DFT results

A Zn_{Hg} center in trigonal HgCd5SeTe5 (P3m1, trigonal) (1 in every 4 substituted) was studied in r2SCAN+D4 (remark: doubtful: it includes the strain energy of another functional's geometry), where its ΔE_sub equals -0.72 eV.
Within PBEsol, Ba substituting for K in K3Ir2O6 (R-3) (1 in 12) is found to have a ΔE_sub of -2.32 eV.
A Zn_{Si} center in tetragonal AlNaSi (P4/nmm, tetragonal) (1 in every 8 substituted) was studied in PBEsol, where its ΔE_sub equals 0.80 eV.
Within PBEsol, Al substituting for Cd in Cd2Zn2SSe3 (Amm2) (1 in 8) is found to have a ΔE_sub of 0.30 eV.
A Ca_{Sr} center (9-fold site) in orthorhombic SrGe2 (1 in every 8 substituted) was studied in r2SCAN, where its ΔE_sub equals 0.20 eV.
A Th_{Ce} center in orthorhombic CuCeCsS3 (Cmcm, orthorhombic) (1 in every 6 substituted) was studied in r2SCAN, where its ΔE_sub equals -0.53 eV.
Within r2SCAN+rVV10, a Ga_{In} center in hexagonal Pb3InZr5 (P63/mcm, hexagonal) (1 in every 4 substituted) (remark: doubtful: it includes the strain energy of another functional's geometry) is found to have a ΔE_sub of -0.93 eV.
Within r2SCAN, a Mg_{Si} center in C40 MoSi2 (1 in every 18 substituted) is found to have a ΔE_sub of 0.80 eV.
A Bi_{Sn} center (next to 1 Ge and 3 Sn) in monoclinic Sn5Ge4Si3 (Cm, monoclinic) (1 in every 15 substituted) was studied in PBEsol, where its ΔE_sub equals 0.57 eV.
A Pb_{Zr} center in trigonal Ti2ZrN3 (P-3m1, trigonal) (1 in every 8 substituted) was studied in r2SCAN+rVV10, where its ΔE_sub equals 7.75 eV.
Ga substituting for Au (6-fold site) in Au7InSn2Sb2 (Fmmm) (1 in 14) was studied in rev-vdW-DF2 (remark: doubtful: it includes the strain energy of another functional's geometry), where its ΔE_sub equals 0.05 eV.
Within r2SCAN+rVV10, a Nb_{Ca} center in cubic CaF2 (Fm-3m, cubic) (1 in every 8 substituted) (remark: doubtful: the run may have ended in a false, metastable or unconverged electronic or spin state) is found to have a ΔE_sub of 7.24 eV.
A Ga_{In} center (site 1 of 3) in monoclinic ordered Sc0.5In0.5N (Pm, monoclinic) (1 in every 6 substituted) was studied in r2SCAN, where its ΔE_sub equals -0.20 eV.
Within PBEsol, a Mg_{Zn} center in stannite-type ZnCu2GeTe4 (1 in every 4 substituted) is found to have a ΔE_sub of -0.66 eV.
Within SevenNet-l3i5 (machine-learned potential), Ga substituting for In (site 3 of 3) in Sc3In5 (Cmmm) (1 in 20) is found to have a ΔE_sub of -0.14 eV.
A Ga_{Ni} center in cubic NiTi2 (Fd-3m, cubic) (1 in every 8 substituted) was studied in PBEsol, where its ΔE_sub equals -0.02 eV.